formula & case & method & remark & result \\
\hline
borosilicate glass with a 4:15 molar ratio of boron to silicon (model composition Si30B8O72) & reaction B-O + H2O → B-OH + H-O of one molecule with one B-O bond, at one 1.37 Å bond picked for a low transition state, with the attacked B bonded to 3 O, and the leaving O to 1 B and 1 Si at an angle of 124° to the bond, in the product & r2SCAN+rVV10 & the glass is a bond-switching model & d(B–O) between the attacked and leaving atoms 3.11 angstrom; interatomic distance from the attacked B center to the O of the reacting molecule 1.38 angstrom; separation between the incoming molecule's O and the transferred H 1.77 angstrom; leaving O–transferred H separation 0.98 angstrom \\
borophosphosilicate glass (Si28B6P4O75, B:P:Si = 3:2:14) & reaction B-O + NH3 → B-NH2 + H-O of one molecule with one B-O bond, at one 1.36 Å bond picked for a low product, with the attacked B bonded to 3 O, and the leaving O to 1 B and 1 Si at an angle of 149° to the bond, with the molecule beside it, before it reacts & r2SCAN+rVV10 & the glass is a bond-switching model & d(B–O) between the attacked and leaving atoms 1.43 angstrom; interatomic distance from the attacked B center to the N of the reacting molecule 1.66 angstrom; separation between the incoming molecule's N and the transferred H 1.02 angstrom; leaving O–transferred H separation 2.80 angstrom \\